triclinic BaSbSe2F in #2 / phonons at Γ and the response to a field (r2SCAN+rVV10) / DC dielectric constant specified in the AMSET settings 11.0 / effective polar optical phonon energy 24 meV
BaMg2S3 in Immm / phonons at Γ and the response to a field (r2SCAN) / DC dielectric constant specified in the AMSET settings 14.4 / effective polar optical phonon energy 33 meV
triclinic In2O(PO4) in #2 / phonons at Γ and the response to a field (r2SCAN+rVV10) / DC dielectric constant specified in the AMSET settings 11.8 / effective polar optical phonon energy 50 meV
tetragonal LiCuO in #139 / phonons at Γ and the response to a field (r2SCAN) / DC dielectric constant specified in the AMSET settings 7.9 / effective polar optical phonon energy 66 meV
tetragonal BiAl2S4 in #126 / phonons at Γ and the response to a field (r2SCAN+rVV10) / DC dielectric constant specified in the AMSET settings 12.9 / effective polar optical phonon energy 31 meV
trigonal AlSiP in #156, temperature: 600, bands: hse06, carriers: electrons, doping: 19 / phonons at Γ and the response to a field (r2SCAN) / DC dielectric constant specified in the AMSET settings 10.4 / effective polar optical phonon energy 58 meV
CdI2-type SiS2 in P-3m1, temperature: 600, carriers: holes, doping: 19 / phonons at Γ and the response to a field (r2SCAN+rVV10) / DC dielectric constant specified in the AMSET settings 10.7 / effective polar optical phonon energy 62 meV
orthorhombic ordered Ga0.5Al0.5N in #33, temperature: 600, bands: hse06, carriers: holes, doping: 19 / phonons at Γ and the response to a field (r2SCAN) / DC dielectric constant specified in the AMSET settings 9.0 / effective polar optical phonon energy 99 meV
Cu2In2TeS3 in C2 / phonons at Γ and the response to a field (r2SCAN) / DC dielectric constant specified in the AMSET settings 13.2 / effective polar optical phonon energy 31 meV
corundum-type Ga2O3 / phonons at Γ and the response to a field (r2SCAN) / DC dielectric constant specified in the AMSET settings 14.2 / effective polar optical phonon energy 80 meV
Co2Si-type Sr2Ge / phonons at Γ and the response to a field (r2SCAN) / DC dielectric constant specified in the AMSET settings 24.9 / effective polar optical phonon energy 17 meV
O3-NaScO2 in #166, temperature: 300, bands: hse06, carriers: electrons, doping: 19 / phonons at Γ and the response to a field (r2SCAN) / DC dielectric constant specified in the AMSET settings 14.5 / effective polar optical phonon energy 75 meV
tetragonal CuBe2GaTe4 in #121 / phonons at Γ and the response to a field (r2SCAN) / DC dielectric constant specified in the AMSET settings 10.3 / effective polar optical phonon energy 35 meV
CuPt-ordered GaAs0.5P0.5 / phonons at Γ and the response to a field (r2SCAN) / DC dielectric constant specified in the AMSET settings 12.3 / effective polar optical phonon energy 42 meV
tetragonal ordered In0.75Al0.25Sb in #121 / phonons at Γ and the response to a field (r2SCAN+rVV10) / DC dielectric constant specified in the AMSET settings 15.2 / effective polar optical phonon energy 22 meV
stannite Cu2ZnGeS4 in #121 / phonons at Γ and the response to a field (r2SCAN+rVV10) / DC dielectric constant specified in the AMSET settings 10.3 / effective polar optical phonon energy 36 meV